DFT results

AgPdZn2 (P2/m, No. 10)
functional: SevenNet-0 (machine-learned potential)
energy of mixing from AgZn and PdZn in the R-3m structure: -20.76 meV/atom

WMo2S3Se3 (Cm, No. 8), 2D sheet, 2-layer slab
functional: LAK
calculated smallest direct gap: 1.450 eV

CsKF2 (P4/mmm, No. 123), (110) surface, thickness t = 8.8 Å
functional: HSE06@PBE
calculated band gap: 6.23 eV

A15 Nb3Ga
functional: PW91
density of states within about 0.4 eV of the Fermi level: 1.308 states/eV per atom

Sc3InN4 (Pmmm), neutral Li interstitial, 32-atom cell
functional: r²SCAN
largest shift of a host atom: 0.242 Å

In2AlP2As (Imm2, No. 44), neutral V_As defect, calculated in a cell of 30 atoms
functional: LDA
remark: doubtful
net spin moment of the cell: 0.120 μB
largest spin moment on one atom: 0.011 μB

Pt6Ag5Au (I4/mmm)
functional: GGA-PBEsol
density: 16.75 g/cm³
mean distance to the nearest neighbour: 2.772 Å
lattice constant a: 3.936 Å
lattice constant c: 24.40 Å
mean distance from Au to its 12 nearest neighbours: 2.851 Å
mean distance from Ag to its 12 nearest neighbours: 2.840 Å

Ga3AlSb4 (P3m1, No. 156), Ge_Sb defect (site 1 of 4), sublattice concentration 1/16
functional: GGA-PBE
substitution energy: 0.48 eV

Zn3Si2GeN6 (P31m, No. 157)
functional: GGA-PBE
lowest optical phonon at the zone centre (negative if imaginary): 138.7 cm⁻¹

Ga3Al2As5 (R3m), (11-20) surface, 6.1 Å film
functional: MACE-MPA-0+D3(BJ) (machine-learned potential)
surface energy: 0.86 J/m2

GaAlO3 (R3c, No. 161), In_Ga defect, sublattice concentration 1/8
functional: MACE-MPA-0 (machine-learned potential)
substitution energy: 1.34 eV

shandite-type Ni3Sn2S2 (R-3m, No. 166), neutral Sn_S defect, calculated in a cell of 28 atoms
functional: GGA-PBE
density of states within about 0.4 eV of the Fermi level: 0.530 states/eV per atom